formula & symmetry & system & method & remark & ΔE$_{f}$ [eV] \\
\hline
YScInN$_{3}$ & C2 & neutral scandium-on-yttrium antisite (ScY) (site 2 of 2), 48-atom supercell, elemental reference states & r2SCAN & - & -0.33 \\
Ba$_{3}$Mg$_{2}$Cu$_{2}$Sb$_{4}$ & P$\bar{3}$m1 & neutral vacant copper site (VCu), 44-atom supercell, elemental reference states & r2SCAN & - & 0.27 \\
CaMgSc$_{2}$Zn$_{4}$ & R$\bar{3}$m & neutral scandium-on-zinc antisite (ScZn) (next to 3 Ca, 1 Mg, 4 Sc and 6 Zn), 32-atom supercell, elemental reference states & HSE06 & doubtful: it includes the strain energy of another functional's geometry & 1.55 \\
Y$_{2}$CuCo$_{3}$Ge$_{4}$ & P$\bar{4}$m2 & neutral copper-on-cobalt antisite (CuCo) (4-fold site), 30-atom supercell, elemental reference states & SevenNet-l3i5 (machine-learned potential) & - & -0.13 \\
CaCuSn & Pnma & neutral vacant tin site (VSn), 24-atom supercell, elemental reference states & HSE06 & doubtful: it includes the strain energy of another functional's geometry & 1.84 \\
YbNi$_{4}$P$_{2}$ & P4$_{2}$/mnm & neutral vacant nickel site (VNi), 28-atom supercell, elemental reference states & PET-OMat-S (machine-learned potential) & - & 1.32 \\
La$_{4}$PtPd$_{3}$ & Pmm2 & neutral vacant lanthanum site (VLa) (next to 3 Pd and 4 Pt), 32-atom supercell, elemental reference states & SOGGA11 & doubtful: it includes the strain energy of another functional's geometry & 3.04 \\
Al$_{3}$PAsSb & P1 & neutral vacant phosphorus site (VP) (site 1 of 2), 48-atom supercell, elemental reference states & r2SCAN & - & 4.37 \\
Ge2BiInTe5 & P3m1 & neutral Te vacancy (site 4 of 5), 36-atom cell, from the pure elements & optB88-vdW & doubtful: it includes the strain energy of another functional's geometry & 1.11 \\
Cu$_{3}$Al & P6$_{3}$/mmc & neutral interstitial hydrogen atom (H$_{\mathrm{i}}$), 24-atom simulation cell, Al-rich chemical potentials & LDA & doubtful: it includes the strain energy of another functional's geometry & -0.03 \\
CrCo$_{2}$Zn$_{2}$ & I4/mmm & neutral chromium-on-zinc antisite (CrZn), 25-atom supercell, elemental reference states & r2SCAN+rVV10 & doubtful: the cells may be in different spin or electronic states, so their differences needn't come from the stated change & 0.44 \\
Ta2SiGe & Pmm2 & neutral Si vacancy, 32-atom cell, from the pure elements & PBEsol & - & 2.74 \\